Within DFT-r2SCAN, intermetallic RhIrZn2 (space group No. 225) is found to have a nearest neighbours (Ir–Zn) of 2.59 Å and a nearest neighbours (Rh–Zn) of 2.59 Å.

Fr2RbH3 (francium rubidium hydride) (space group No. 139) was studied in r2SCAN+rVV10, where its hole mass (in the ab plane) equals 0.62 m_e and its hole mass (along c) equals 1.5 m_e.